{"compound": "fluorinated w-ZnO(10-10) (11.9 F/nm²)", "system": "reaction Zn(NH2)* + F* → Zn vacancy + ZnF(NH2)(g) at a top Zn atom (originally bonded to 4 F and 1 O), 1.34 nm² cell", "method": "ωB97M-V//r²SCAN+rVV10", "remark": "not checked against measurements; the surface is metastable, as it has a lower form", "etch product desorption energy [eV]": 3.15}
{"compound": "BaF2(111)", "system": "reaction BaI* + F* → Ba vacancy + BaFI(g) at a top Ba atom (originally bonded to 7 F), 1.48 nm² cell", "method": "HSE06-D3(BJ)//r²SCAN+rVV10", "remark": "not checked against measurements", "etch product desorption energy [eV]": 5.97}
{"compound": "fluorinated α-Al2O3(0001), with 15.3 F per nm²", "system": "reaction Al(acnac)* + 2 F* → Al vacancy + AlF2(acnac)(g) (acnac = 4-iminopent-2-en-2-olate) at a top Al atom (originally bonded to 3 O and 3 F), 1.37 nm² cell", "method": "rev-vdW-DF2//r²SCAN+rVV10", "remark": "not checked against measurements", "etch product desorption energy [eV]": 1.70}
{"compound": "α-AlF3(01-12) plus one AlF3 unit", "system": "reaction Al(acac)* + 2 F* → AlF2(acac)(g) at the added Al atom (originally bonded to 5 F), 1.92 nm² cell", "method": "HSE06-D3(BJ)//r²SCAN+rVV10", "remark": "not checked against measurements; a state may be metastable", "etch product desorption energy [eV]": 2.67}
{"compound": "SnF4(001)", "system": "reaction SnI* + 3 F* → Sn vacancy + SnF3I(g) at a top Sn atom (originally bonded to 6 F), 1.65 nm² cell", "method": "RPBE//r²SCAN+rVV10", "remark": "not checked against measurements", "etch product desorption energy [eV]": 1.21}
{"compound": "F-covered monoclinic HfO2(-111), 18.3 F atoms/nm²", "system": "reaction HfBr4* → Hf vacancy + HfBr4(g) at a top Hf atom (originally bonded to already come out onto the surface, 6.3 Å from its site, and has 6 F), in a rebuilt form of the surface, 1.31 nm² cell", "method": "HSE06-D3(BJ)//r²SCAN+rVV10", "remark": "not checked against measurements; a state may be metastable; the surface has many rebuilt forms, and lower ones may exist; the surface is metastable, as it has a lower form", "etch product desorption energy [eV]": 2.58}
{"compound": "HfF4(100)", "system": "reaction Hf(CH3COO)* + 3 F* → Hf vacancy + HfF3(CH3COO)(g) at a top Hf atom (originally bonded to 6 F), 1.52 nm² cell", "method": "r²SCAN+rVV10", "remark": "not checked against measurements", "etch product desorption energy [eV]": 4.52}
{"compound": "ZnF2(110)", "system": "reaction Zn(NH3)2* + 2 F* → Zn vacancy + ZnF2(NH3)2(g) at a top Zn atom (originally bonded to 5 F), 1.65 nm² cell", "method": "r²SCAN+rVV10", "remark": "not checked against measurements; a state may be metastable", "etch product desorption energy [eV]": 4.12}
{"compound": "bare MgO(100)", "system": "reaction Mg(tfac)2* + 2 H* (on O) → Mg vacancy holding 2 H + Mg(tfac)2(g) (tfac = trifluoroacetylacetonate) at a top Mg atom (originally bonded to 5 O), 1.41 nm² cell", "method": "RPBE//r²SCAN+rVV10", "remark": "not checked against measurements; a state may be metastable; crowded by its periodic images", "etch product desorption energy [eV]": 0.20}
{"compound": "(-111) crystal plane of beta-phase ZrF4, as a surface", "system": "reaction ZrI* + 3 F* → Zr vacancy + ZrF3I(g) at a top Zr atom (originally bonded to 6 F), 1.80 nm² cell", "method": "ωB97M-V//r²SCAN+rVV10", "remark": "not checked against measurements", "etch product desorption energy [eV]": 2.63}
{"compound": "(100) crystal plane of beta-phase ZrF4, as a surface", "system": "reaction Zr(CH3)4* → Zr vacancy + Zr(CH3)4(g) at a top Zr atom (originally bonded to 6 F), 1.54 nm² cell", "method": "RPBE//r²SCAN+rVV10", "remark": "not checked against measurements", "etch product desorption energy [eV]": -1.10}
{"compound": "NiCl2(10-14)", "system": "reaction Ni(HCOO)2* → Ni vacancy + Ni(HCOO)2(g) at a top Ni atom (originally bonded to 5 Cl), 1.44 nm² cell", "method": "HSE06-D3(BJ)//r²SCAN+rVV10", "remark": "not checked against measurements; another spin state is close in energy", "etch product desorption energy [eV]": 2.78}